An interstitial W atom in InAl3As4 (P-43m) (an ordered alloy, with the pure elements as reservoirs) was studied in r²SCAN with HSE06 band edges (remark: a lower state may be missing; not checked against measurements), where its E_form (EF at midgap) equals 4.70 eV and its energetically most favorable charge state, Fermi level halfway between VBM and CBM equals 1 e.
Within rev-vdW-DF2 with HSE06 band edges, a substitutional S impurity at the Te site in Mg3CdTe4 (P-43m) (an ordered alloy, with the pure elements as reservoirs) (remark: not checked against measurements) is found to have an E_form (EF at midgap) of -0.91 eV and an energetically most favorable charge state, Fermi level halfway between VBM and CBM of 0.00 e.
Within DFT-HSE06, interstitial Cu in luzonite Ga3AlAs4 (P-43m) (an ordered alloy, with the pure elements as reservoirs) (remark: a lower state may be missing; not checked against measurements) is found to have an E_form (EF at midgap) of 1.32 eV, an energetically most favorable charge state, Fermi level halfway between VBM and CBM of 1 e and a charge-state +1 formation energy (EF at the VB maximum) of 0.49 eV.
Within rev-vdW-DF2 with HSE06 band edges, Au on Sc's site in cubic Sc2O3 (Ia-3) (on the 24d site with 6 O neighbours at a mean 2.12 Å, with the pure elements as reservoirs) (remark: not checked against measurements) is found to have an E_form (EF at midgap) of 9.87 eV and an energetically most favorable charge state, Fermi level halfway between VBM and CBM of 0.00 e.
A substitutional Gd impurity at the Ga site in GaAl3P4 (P-43m) (an ordered alloy, with the pure elements as reservoirs) was studied in r²SCAN with HSE06 band edges (remark: not converged with the cell's size; the guest's 4f shell is frozen; not checked against measurements), where its E_form (EF at midgap) equals -0.33 eV and its energetically most favorable charge state, Fermi level halfway between VBM and CBM equals 0.00 e.
A substitutional Zn impurity at the Bi site in BiSbTe3 (P2/m) (an ordered alloy, with the pure elements as reservoirs) was studied in DFT-HSE06 (remark: an unsure finite-size correction; not checked against measurements), where its E_form (EF at midgap) equals -0.25 eV, its energetically most favorable charge state, Fermi level halfway between VBM and CBM equals -1 e and its charge-state -1 formation energy (EF at the VB maximum) equals 0.07 eV.
An interstitial F atom in InAl3P4 (P-43m) (an ordered alloy, with the pure elements as reservoirs) was studied in DFT-HSE06 (remark: a lower state may be missing; not checked against measurements), where its E_form (EF at midgap) equals -2.51 eV, its energetically most favorable charge state, Fermi level halfway between VBM and CBM equals -1 e, its charge-state +1 formation energy (EF at the VB maximum) equals -2.44 eV and its charge-state -1 formation energy (EF at the VB maximum) equals -1.31 eV.
Within rev-vdW-DF2 with HSE06 band edges, a substitutional Ga impurity at the Zn site in MgZn7Se8 (F-43m) (an ordered alloy, on the 24g site with 4 Se neighbours at a mean 2.46 Å, with the pure elements as reservoirs) (remark: not checked against measurements) is found to have an E_form (EF at midgap) of 0.33 eV and an energetically most favorable charge state, Fermi level halfway between VBM and CBM of 1 e.
An interstitial As atom in 4H-carborundum (with the pure elements as reservoirs) was studied in rev-vdW-DF2 with HSE06 band edges (remark: a lower state may be missing; the guest may have taken a host atom's site; not checked against measurements), where its E_form (EF at midgap) equals 9.49 eV and its energetically most favorable charge state, Fermi level halfway between VBM and CBM equals 1 e.
Re on Zr's site in HfZrO4 (Cmmm) (with the pure elements as reservoirs) was studied in DFT-HSE06 (remark: a hybrid suits this metal reservoir poorly; not checked against measurements), where its E_form (EF at midgap) equals 6.84 eV, its energetically most favorable charge state, Fermi level halfway between VBM and CBM equals 0.00 e, its charge-state +3 formation energy (EF at the VB maximum) equals 0.48 eV, its charge-state +2 formation energy (EF at the VB maximum) equals 2.17 eV, its charge-state +1 formation energy (EF at the VB maximum) equals 4.34 eV and its charge-state 0 formation energy (EF at the VB maximum) equals 6.84 eV.
Within r²SCAN with HSE06 band edges, a substitutional Gd impurity at the Zn site in sphalerite (zinc monosulfide) (with the pure elements as reservoirs) (remark: the guest's 4f shell is frozen; not checked against measurements) is found to have an E_form (EF at midgap) of -1.71 eV and an energetically most favorable charge state, Fermi level halfway between VBM and CBM of 1 e.
Within r²SCAN+rVV10 with HSE06 band edges, a substitutional S impurity at the As site in Al2SbAs (P-4m2) (an ordered alloy, with the pure elements as reservoirs) (remark: not checked against measurements) is found to have an E_form (EF at midgap) of -0.36 eV and an energetically most favorable charge state, Fermi level halfway between VBM and CBM of 1 e.